DFT results

PBEsol run on Ru5Pt (P-62m, No. 189) finished: bulk modulus = 340 GPa
PBEsol run on Al5P2As2Sb (Imm2, No. 44) (remark: doubtful) finished: mean electronic relative permittivity = 9.741, mean lattice thermal conductivity at 300 K = 23.88 W/(m K), mean lattice thermal conductivity at 300 K with a single isotope of each element = 24.04 W/(m K), long-wavelength refractive index (mean over directions) = 3.121
HSE06 run on YVO4 (I41/amd), +1.5% uniaxial strain along [001] finished: computed smallest direct gap = 4.390 eV; vs lab value: unstrained YVO4 (I41/amd): band gap = 3.7 eV (host lattice of activated phosphor)
HSE06 run on CsRbAs2F8 (C2, No. 5) finished: computed band gap = 6.20 eV
r2SCAN run on Ca2PdZn2 (C2/m, No. 12) finished: density of states within about 0.4 eV of the Fermi level = 0.485 states/eV per atom
HISS run on CuAgGa4As2Te4 (C222, No. 21) finished: volume = 26.5 Å³/atom
PET-OMAD-S (machine-learned potential) run on V6RhSi (Pm-3, No. 200) finished: volume = 12.8 Å³/atom
HSE06 run on CuScBiCrO6 (Cm) finished: net moment = 0.30 μB/atom
GW (G0W0 from HSE06) run on CsRbLi4BiSb (Pmm2, No. 25), at 4 GPa finished: computed smallest direct gap = 1.938 eV
PBEsol run on MoNiGa (I4mm, No. 107) finished: elastic Debye temperature = 401.6 K
r2SCAN run on HgHfCl6 (R-3, No. 148), +4.5% uniaxial strain along [0001] finished: lattice constant a = 6.282 Å, lattice constant c = 18.32 Å, density = 4.709 g/cm³, mean distance to the nearest neighbour = 2.493 Å, shortest distance from Cl to its first shell of neighbours = 2.463 Å, longest distance from Cl to its first shell of neighbours = 2.703 Å
optB88-vdW run on ordered ZrSe0.75S0.25 (I4mm, No. 107) finished: computed band gap = 0.00 eV